Calculated properties

| formula | system | theory | remark | result |
|---|---|---|---|---|
| AlN | pair made of a Si dopant on an Al site and a Zr dopant on an Al site (SiAl–ZrAl), charge +1, spin 1/2, about C1 symmetry, nucleus: Al with 4 N at 1.86 to 1.95 Å, 3.27 Å from the atom with the most spin | DD-PBE0 on HSE06 geometries | the sign means little, as η is near 1 | ²⁷Al nuclear quadrupole coupling constant (NQCC) 4.38 MHz |
| H<sub>2</sub>O* decomposition to OH* and H* on the (10-15) face of ruthenium carrying 1.8 acetylacetonate groups per square nanometer | 1.69 nm² cell, acac: acetylacetonate | RPBE//rev-vdW-DF2 | the clean surface's cell may differ in width | ΔE<sub>TS</sub> relative to the clean surface (gas-phase reference for both) 0.20 eV |
| clean Ge(001)-(2×1) surface | reaction AsH3(g) → AsH2* + H* (dissociative adsorption; AsH2 goes to the B atom and H to the Ge atom) at the two atoms of one dimer (bare Ge and bare B), 2.56 nm² simulation cell | r²SCAN+rVV10 | - | zero-point energy correction to the activation energy from the adsorbed state -0.13 eV; zero-point correction to E<sub>TS</sub>, with the separated reactants as the zero of energy -0.03 eV; ZPE(adsorbed state before reaction) − ZPE(separated reactants) 0.09 eV; ΔZPE of reaction (separated reactants → product) 0.05 eV |
| SiHCl<sub>3</sub> adsorbed on NH<sub>2</sub>/NH<sub>3</sub>-terminated GaN(0001), 3 NH<sub>2</sub> and 1 NH<sub>3</sub> per 4 top Ga atoms | molecular adsorption, coverage 0.95 nm⁻² | ωB97M-V//r²SCAN+rVV10 | not checked against measurements; the slab has an unscreened polarization field | ΔE<sub>ads</sub> (negative means binding) -0.43 eV |